Simulation summary

According to r2SCAN meta-GGA, K2AgCuF6 (#139) has a density of states within about 0.4 eV of the Fermi energy of 0.328 states/eV per atom.

According to DFT-LDA, MgCd2Ga (#63) has a density of states within about 0.4 eV of the Fermi energy of 0.319 states/eV per atom.

At the rMS-RPBEl level, L12 MnPt3 (Pm-3m) shows a density of states within about 0.4 eV of the Fermi energy of 0.716 states/eV per atom, a spin polarization around the Fermi energy of 25.41 % and a largest single-site spin moment (m_max) of 3.905 μ_B. Experiment gives it an ordered moment of 3.6 μB (Cu3Au type, for Mn, 77 K, atomically ordered).

At the HSE06 hybrid DFT level, the neutral Ga(Ca) defect (next to 12 Ag and 4 Ca) in Ca3Ag8Ga (#8) (simulation box of 36 atoms) shows a density of states within about 0.4 eV of the Fermi energy of 0.349 states/eV per atom.

At the BLYP level, the Ga(Co) defect in a sheet of CoPtSe4 (1 of 6 replaced) shows a density of states within about 0.4 eV of the Fermi energy of 0.833 states/eV per atom.

At the HISS level, S substituting for Br (site 3 of 4) in Sc7CBr12 (R3) (1 in 24) shows a density of states within about 0.4 eV of the Fermi energy of 0.181 states/eV per atom.

At the HSE06 hybrid DFT level, BV2 (#164) shows a density of states within about 0.4 eV of the Fermi energy of 0.451 states/eV per atom.

According to r²SCAN+SOC, ScZrS (#129) has a density of states within about 0.4 eV of the Fermi energy of 0.773 states/eV per atom.